## Ag₂PdMg₅ (#55)
r²SCAN results
nearest neighbours (Mg–Pd): 2.68 Å
nearest neighbours (Mg–Ag): 2.85 Å

## TlCuB₂F₈ (#148)
r²SCAN results
electron mass (in the ab plane): 0.82 m_e
electron mass (along c): 0.60 m_e

## Ra2PoF2 (I4/mmm)
r2SCAN+SOC results
valence spin splitting: 0.00 meV
valence spin splitting coefficient α: 0.00 eV Å
conduction spin splitting: 0.00 meV
conduction spin splitting coefficient α: 0.00 eV Å

## V₈C₂N (#12)
r²SCAN results
interband ε2 (3 eV): 20
interband ε2 (5 eV): 8.5

## C3H5ClN2O (P21/c)
r2SCAN+rVV10 results
gap slope with pressure: -16.6 meV/GPa
calculated gap slope with log volume: 0.28 eV
calculated least direct gap slope with log volume: 0.26 eV
hydrostatic bulk modulus: 17.0 GPa

## Ba2FeRuO6 (Fm-3m)
r2SCAN+SOC results
magnetic anisotropy constant: -0.23 MJ/m³
magnetic anisotropy energy: -0.091 meV per magnetic atom

## MgBi₂S₄ (#166)
HSE results
calculated band gap: 1.76 eV

## GaMg₃N (#221)
r²SCAN results
electrons per atom (filled shells, Ga 4s): 1.7
band centre from the Fermi level (filled shells, Ga 4s): -6.30 eV
electrons per atom (filled shells, Ga 4p): 3.3
band centre from the Fermi level (filled shells, Ga 4p): -2.04 eV
electrons per atom (filled shells, N 2p): 5.0
band centre from the Fermi level (filled shells, N 2p): -3.57 eV

## C₁₂H₁₀CoN₈ (#2)
r2SCAN+rVV10 results
volume: 10.0 Å³/atom

## OsVTa₆ (#139)
r²SCAN results
reflectance (450 nm): 52 %
reflectance (550 nm): 53 %
reflectance (633 nm): 55 %
reflectance (650 nm): 56 %

## RhCu₂Se₄ (#10)
r²SCAN results
remark: metallic, and in good metals electrons carry most of the heat
bulk over shear modulus: 2.95
longitudinal sound speed: 4.07 km/s
transverse sound speed: 1.96 km/s
mean sound speed: 2.21 km/s
Debye temperature: 246 K
minimum lattice thermal conductivity: 0.62 W/(m K)

## LiGa2SbO6 (C2/c)
r²SCAN results
calculated least direct gap with spin-orbit coupling: 2.77 eV

## Ru₅WSc₄ (#123)
r²SCAN results
volume: 16.0 Å³/atom

## MgS (magnesium sulphide) (#160)
GW (G0W0@r2SCAN) results
calculated least direct gap: 5.56 eV
quasiparticle weight at valence top: 0.79
quasiparticle weight at conduction bottom: 0.83

## Np₃CeO₈ (#65)
r2SCAN+U results
sizes of spin moments (with spin-orbit coupling, Np): 2.54 μB
net spin moment (with spin-orbit coupling): 8.61 μB per formula unit

## LaSr₃Sb₃ (#9)
r2SCAN+rVV10 results
elastic constant (C44): 34.7 GPa
elastic constant (C55): 21.5 GPa
elastic constant (C66): 21.6 GPa
elastic constant (C15): -0.6 GPa
elastic constant (C25): 0.2 GPa
elastic constant (C35): -0.3 GPa

## ZnCa₂AsP (#36)
r²SCAN results
mean Bader charge (Ca): 1.43 e
mean Bader charge (Zn): 0.40 e
mean Bader charge (As): -1.56 e
mean Bader charge (P): -1.69 e

## HgCu₂O (#141)
r²SCAN results
electron mass (in the ab plane): 0.61 m_e
electron mass (along c): 0.39 m_e

## HgRu₂Ce₆ (#12), 99Ru Mössbauer spectrum
r²SCAN results
isomer shift against Ru metal (Ru): -0.06 mm/s
quadrupole coupling (Ru): 1.50 mm/s
field gradient Vzz (Ru): 19.3 ×10²¹ V/m²
field gradient's asymmetry (Ru): 0.14

## InNa₅O₄ (#59)
r²SCAN results
mean electron mass: 0.38 m_e

## C₂₈H₂₆N₄O₄ (#2)
r2SCAN+rVV10 shifted to the HSE06 gap results
refractive index at 589 nm (at 37° from b): 1.62
refractive index at 589 nm (at 39° from a): 1.77
refractive index at 589 nm (at 49° from c): 2.23

## ZnHf (#221)
r²SCAN results
colour CIELAB (L*): 80
colour CIELAB (a*): -2
colour CIELAB (b*): 2
colour CIELAB (C*): 2

## KCuMnSe2S (Cmcm)
r²SCAN results
volume: 21.7 Å³/atom

## Ag₄PtSc₅ (#123)
r²SCAN results
electrons per atom (filled shells, Sc 3d): 1.8
band centre from the Fermi level (filled shells, Sc 3d): -2.02 eV
electrons per atom (filled shells, Pt 5d): 9.0
band centre from the Fermi level (filled shells, Pt 5d): -3.81 eV
electrons per atom (filled shells, Ag 4d): 9.7
band centre from the Fermi level (filled shells, Ag 4d): -5.36 eV

## Pd₂TiMg₃ (#227)
r²SCAN results
states at the Fermi level per eV per atom of its element (Ti 3d): 1.47
states at the Fermi level per eV per atom of its element (Pd 4d): 0.17

## C₁₀H₁₀O₃ (#2)
r2SCAN+rVV10 results
distance to the next valence band: 0.00 eV

## GaCu₂Mg (#194)
r²SCAN results
reflectance (450 nm): 55 %
reflectance (550 nm): 67 %
reflectance (633 nm): 61 %
reflectance (650 nm): 61 %

## ordered TiI₁.₅Cl₁.₅ (#38)
r2SCAN+U+rVV10 shifted to the HSE06 gap results
calculated onset above band gap: 0.00 eV
onset of direct absorption at 10 per μm: 2.86 eV
direct absorption at 589 nm: 0.00 per μm
efficiency of an ideal solar cell 0.5 μm thick by direct absorption: 16.2 %

## C12H12N2O5 (P-1)
r2SCAN+rVV10 results
nearest neighbours (C–H): 1.08 Å
nearest neighbours (C–O): 1.22 Å
nearest neighbours (O–N): 1.23 Å
nearest neighbours (C–C): 1.38 Å
nearest neighbours (C–N): 1.38 Å

## CoLaSeO₆ (#149)
r2SCAN+U results
bulk modulus: 166 GPa

## AuAlSe2 (P21/m)
r2SCAN+rVV10 results
mean Bader basin volume (Au): 24.2 Å³
mean Bader basin volume (Al): 6.2 Å³
mean Bader basin volume (Se): 34.3 Å³

## Pd₆CaAs₄ (#187)
r²SCAN results
colour CIELAB (L*): 74
colour CIELAB (a*): 4
colour CIELAB (b*): 9
colour CIELAB (C*): 10